First-principles data

## Mo(110) (clean surface), MoO2Cl2 adsorbed on a full inhibitor layer of N,N-dimethylaniline (bound by PhNMe2 → C8H10N* + ½ H2; 2.0 per nm²), 1.54 nm² surface unit cell
transition-state theory on r²SCAN+rVV10 results
remark: not checked against measurements; with estimated vibrations
Arrhenius activation energy of molecular desorption (400 °C): 3.10 eV
log10 of the prefactor of molecular desorption in s⁻¹ (400 °C): 18.2
log10 of the rate constant of molecular desorption in s⁻¹ (250 °C): -11.7
log10 of the rate constant of molecular desorption in s⁻¹ (400 °C): -5.0
log10 of the rate constant of molecular desorption in s⁻¹ (550 °C): -0.8

## methyl-functionalized amorphous SiO2 (model of SiOCH) with 2.8 Si-CH3/nm² and 1.4 OH/nm², methylsilane adsorbed, 1.45 nm² surface unit cell
transition-state theory on ωB97M-V//r²SCAN+rVV10 results
remark: not checked against measurements; one patch of a glass that a learned potential made; the slab may have a lower form
Arrhenius activation energy of molecular desorption (250 °C): 0.33 eV
log10 of the rate constant of molecular desorption in s⁻¹ (150 °C): 11.0
log10 of the rate constant of molecular desorption in s⁻¹ (250 °C): 11.8
log10 of the rate constant of molecular desorption in s⁻¹ (350 °C): 12.3
log10 of the rate constant of molecular desorption in s⁻¹ (450 °C): 12.6